formula  theory  remark  result  measured
In0.0625Al0.3125Ga0.625Sb/In0.3125Al0.3125Ga0.375Sb on In0.3125Ga0.6875Sb(001)  HSE06 with spin–orbit coupling  -  conduction band offset E_c(second layer) − E_c(first layer) -0.0103 eV; valence band offset E_v(first layer) − E_v(second layer) 0.0281 eV; computed band gap E_g of the first layer 0.733 eV; computed band gap E_g of the second layer 0.750 eV  -
interface of In0.5625Al0.4375P with In0.75Ga0.25P grown on In0.75Ga0.25P(001)  HSE06 with spin–orbit coupling  -  conduction band offset E_c(second layer) − E_c(first layer) -0.311 eV; valence band offset E_v(first layer) − E_v(second layer) -0.176 eV; computed band gap E_g of the first layer 2.05 eV; computed band gap E_g of the second layer 1.57 eV  -
interface of SrZr0.25Hf0.75O3 with KNbO3 grown on KNbO3(001)  a dielectric-dependent hybrid with spin–orbit coupling  this method failed a lab check: barrier for electrons  conduction band offset E_c(second layer) − E_c(first layer) -2.88 eV  -
interface of GaAs0.9375P0.0625 with In0.4375Al0.5625As0.0625P0.9375 grown on GaAs(001)  HSE06 with spin–orbit coupling  -  conduction band offset E_c(second layer) − E_c(first layer) 0.0809 eV; valence band offset E_v(first layer) − E_v(second layer) 0.712 eV; computed band gap E_g of the first layer 1.35 eV; computed band gap E_g of the second layer 2.15 eV  -
interface of Ge with Si0.90625Sn0.09375 grown on Si0.90625Sn0.09375(001)  HSE06 with spin–orbit coupling  -  conduction band offset E_c(second layer) − E_c(first layer) -0.483 eV; valence band offset E_v(first layer) − E_v(second layer) 0.658 eV; computed band gap E_g of the first layer 0.677 eV  -
interface of GaP with GaAs0.1875P0.4375Sb0.375 grown on AlAs0.4375P0.5625(001)  HSE06 with spin–orbit coupling  -  conduction band offset E_c(second layer) − E_c(first layer) 0.111 eV; valence band offset E_v(first layer) − E_v(second layer) -0.867 eV; computed band gap E_g of the first layer 1.88 eV; computed band gap E_g of the second layer 1.13 eV  -
Al0.3125Ga0.6875P0.75Sb0.25/Al0.9375Ga0.0625As on AlAs0.625P0.375(110)  HSE06 with spin–orbit coupling  -  conduction band offset E_c(second layer) − E_c(first layer) -0.145 eV; valence band offset E_v(first layer) − E_v(second layer) 0.412 eV; computed band gap E_g of the first layer 1.56 eV; computed band gap E_g of the second layer 1.83 eV  -
interface of In0.125Ga0.875N with In0.3125Al0.6875N grown on In0.3125Al0.6875N(0001)  HSE06 with spin–orbit coupling  -  conduction band offset E_c(second layer) − E_c(first layer) 0.221 eV; computed band gap E_g of the first layer 2.67 eV; computed band gap E_g of the second layer 2.95 eV  -
Al0.75Ga0.25As/In0.25Ga0.75As on AlAs(001)  HSE06 with spin–orbit coupling  -  conduction band offset E_c(second layer) − E_c(first layer) -0.508 eV; valence band offset E_v(first layer) − E_v(second layer) -0.523 eV; computed band gap E_g of the first layer 1.97 eV; computed band gap E_g of the second layer 0.940 eV  -
Al0.625Ga0.375As/Al0.6875Ga0.3125As0.6875Sb0.3125 on GaAs(001)  HSE06 with spin–orbit coupling  -  conduction band offset E_c(second layer) − E_c(first layer) -0.112 eV; valence band offset E_v(first layer) − E_v(second layer) -0.491 eV; computed band gap E_g of the first layer 1.95 eV; computed band gap E_g of the second layer 1.35 eV  -
interface of GaAs0.6875Sb0.3125 with AlAs0.9375Sb0.0625 grown on GaAs(001)  HSE06 with spin–orbit coupling  -  conduction band offset E_c(second layer) − E_c(first layer) -0.0291 eV; valence band offset E_v(first layer) − E_v(second layer) 0.899 eV; computed band gap E_g of the first layer 0.909 eV; computed band gap E_g of the second layer 1.78 eV  -
interface of In0.125Al0.875As with AlAs grown on In0.125Al0.875As(001)  HSE06 with spin–orbit coupling  -  conduction band offset E_c(second layer) − E_c(first layer) -0.0982 eV; valence band offset E_v(first layer) − E_v(second layer) 0.0656 eV; computed band gap E_g of the first layer 1.95 eV; computed band gap E_g of the second layer 1.91 eV  -
interface of GaN with Al0.75Ga0.25N grown on Al0.3125Ga0.6875N(0001)  HSE06 with spin–orbit coupling  -  conduction band offset E_c(second layer) − E_c(first layer) 0.902 eV; computed band gap E_g of the first layer 3.27 eV; computed band gap E_g of the second layer 4.70 eV  -
interface of Ca0.5Pb0.5HfO3 with SrZr0.75Hf0.25O3 grown on Ba0.5Sr0.5Hf0.25Sn0.75O3(001)  a dielectric-dependent hybrid with spin–orbit coupling  this method failed a lab check: barrier for electrons  conduction band offset E_c(second layer) − E_c(first layer) 0.246 eV  -
interface of In0.5625Ga0.4375As with In0.75Al0.25As0.75Sb0.25 grown on InAs(001)  HSE06 with spin–orbit coupling  -  conduction band offset E_c(second layer) − E_c(first layer) 0.298 eV; valence band offset E_v(first layer) − E_v(second layer) 0.0477 eV; computed band gap E_g of the first layer 0.208 eV; computed band gap E_g of the second layer 0.554 eV  -
interface of In0.1875Ga0.8125Sb with In0.4375Ga0.5625Sb grown on In0.25Al0.75Sb(001)  HSE06 with spin–orbit coupling  -  conduction band offset E_c(second layer) − E_c(first layer) 0.0141 eV; valence band offset E_v(first layer) − E_v(second layer) 0.0104 eV; computed band gap E_g of the first layer 0.232 eV; computed band gap E_g of the second layer 0.256 eV  -
interface of CdS0.8125Se0.1875 with CdS0.4375Se0.5625 grown on Hg0.6875Zn0.3125Se(001)  HSE06 with spin–orbit coupling  -  conduction band offset E_c(second layer) − E_c(first layer) -0.0514 eV; valence band offset E_v(first layer) − E_v(second layer) -0.165 eV; computed band gap E_g of the first layer 1.86 eV; computed band gap E_g of the second layer 1.64 eV  -
interface of In0.5625Ga0.4375As0.25P0.75 with In0.75Al0.25As grown on InP(001)  HSE06 with spin–orbit coupling  -  conduction band offset E_c(second layer) − E_c(first layer) -0.156 eV; valence band offset E_v(first layer) − E_v(second layer) -0.144 eV; computed band gap E_g of the first layer 1.18 eV; computed band gap E_g of the second layer 0.878 eV  -
interface of Si with Si0.5Ge0.5 grown on Si(110)  HSE06 with spin–orbit coupling  -  conduction band offset E_c(second layer) − E_c(first layer) 0.110 eV; valence band offset E_v(first layer) − E_v(second layer) -0.539 eV; computed band gap E_g of the first layer 1.12 eV; computed band gap E_g of the second layer 0.693 eV  the interface of Si with Si0.5Ge0.5: conduction band offset 60 meV (in size, film, 298 K, superlattice layers thicker than critical thickness, approximate, I-V transport), valence band offset 240 meV (Si0.5Ge0.5's edge is the higher, film, strained, on Si0.75Ge0.25 buffer, error 60 meV, in situ x-ray photoemission)
interface of Ge with Cd0.4375Mg0.5625S0.8125Se0.1875 grown on Ge(110)  HSE06 with spin–orbit coupling  this method failed a lab check: barrier for electrons  conduction band offset E_c(second layer) − E_c(first layer) 0.00838 eV  -
interface of Al0.875Ga0.125As with Al0.1875Ga0.8125As grown on GaAs(001)  HSE06 with spin–orbit coupling  -  conduction band offset E_c(second layer) − E_c(first layer) -0.0296 eV; valence band offset E_v(first layer) − E_v(second layer) -0.401 eV; computed band gap E_g of the first layer 1.96 eV; computed band gap E_g of the second layer 1.53 eV  -
interface of In0.5Al0.5Sb with GaSb grown on Al0.25Ga0.75Sb(001)  HSE06 with spin–orbit coupling  -  conduction band offset E_c(second layer) − E_c(first layer) -0.425 eV; valence band offset E_v(first layer) − E_v(second layer) -0.104 eV; computed band gap E_g of the first layer 1.09 eV; computed band gap E_g of the second layer 0.560 eV  -
β-Al0.25Ga1.75O3/β-Ga2O3 on β-Al0.5In0.25Ga1.25O3(−201)  a dielectric-dependent hybrid with spin–orbit coupling  -  conduction band offset E_c(second layer) − E_c(first layer) -0.170 eV; computed band gap E_g of the first layer 5.14 eV; computed band gap E_g of the second layer 4.98 eV  -
interface of Si0.75Ge0.25 with Si0.9375Sn0.0625 grown on Si0.75Ge0.25(001)  HSE06 with spin–orbit coupling  -  conduction band offset E_c(second layer) − E_c(first layer) -0.0649 eV; valence band offset E_v(first layer) − E_v(second layer) 0.0122 eV; computed band gap E_g of the first layer 1.02 eV; computed band gap E_g of the second layer 0.967 eV  -
interface of MgS with MgS0.9375Te0.0625 grown on MgS0.875Te0.125(001)  HSE06 with spin–orbit coupling  -  conduction band offset E_c(second layer) − E_c(first layer) -0.0550 eV; valence band offset E_v(first layer) − E_v(second layer) -0.744 eV; computed band gap E_g of the first layer 4.42 eV; computed band gap E_g of the second layer 3.62 eV  -
Ge/Ge0.875Sn0.125 on Ge(110)  HSE06 with spin–orbit coupling  -  conduction band offset E_c(second layer) − E_c(first layer) -0.185 eV; valence band offset E_v(first layer) − E_v(second layer) -0.266 eV; computed band gap E_g of the first layer 0.716 eV; computed band gap E_g of the second layer 0.266 eV  -
interface of GaSb with Al0.8125Ga0.1875Sb grown on GaSb(001)  HSE06 with spin–orbit coupling  -  conduction band offset E_c(second layer) − E_c(first layer) 0.417 eV; valence band offset E_v(first layer) − E_v(second layer) 0.365 eV; computed band gap E_g of the first layer 0.589 eV; computed band gap E_g of the second layer 1.37 eV  -
interface of Cd0.0625Mg0.9375Se0.6875Te0.3125 with AlSb grown on InAs(110)  HSE06 with spin–orbit coupling  this method failed a lab check: barrier for electrons  conduction band offset E_c(second layer) − E_c(first layer) 0.310 eV  -
interface of InAs with In0.8125Ga0.1875As grown on In0.81Al0.19As(001)  HSE06 with spin–orbit coupling  -  conduction band offset E_c(second layer) − E_c(first layer) 0.0346 eV; valence band offset E_v(first layer) − E_v(second layer) 0.0472 eV; computed band gap E_g of the first layer 0.313 eV; computed band gap E_g of the second layer 0.395 eV  -
interface of Si with Si0.75Ge0.25 grown on Si0.6875Ge0.3125(001)  HSE06 with spin–orbit coupling  -  conduction band offset E_c(second layer) − E_c(first layer) 0.200 eV; valence band offset E_v(first layer) − E_v(second layer) -0.133 eV; computed band gap E_g of the first layer 0.918 eV; computed band gap E_g of the second layer 0.985 eV  the interface of Si with Si0.75Ge0.25: conduction band offset 20 meV (Si0.75Ge0.25's edge is the higher, film, SiGe compressively strained on unstrained Si, type II, heavily doped, uncertainty at least 60 meV, X-ray photoelectron spectroscopy); the interface of Si0.75Ge0.25 with Si: valence band offset 0.13 eV (Si0.75Ge0.25's edge is the higher)
interface of Al0.25Ga0.75As with Al0.6875Ga0.3125As grown on GaAs(001)  HSE06 with spin–orbit coupling  -  conduction band offset E_c(second layer) − E_c(first layer) 0.0777 eV; valence band offset E_v(first layer) − E_v(second layer) 0.253 eV; computed band gap E_g of the first layer 1.62 eV; computed band gap E_g of the second layer 1.95 eV  -
interface of Al0.9375Ga0.0625N with Al0.625Ga0.375N grown on AlN(0001)  HSE06 with spin–orbit coupling  -  conduction band offset E_c(second layer) − E_c(first layer) -0.502 eV; computed band gap E_g of the first layer 5.47 eV; computed band gap E_g of the second layer 4.69 eV  -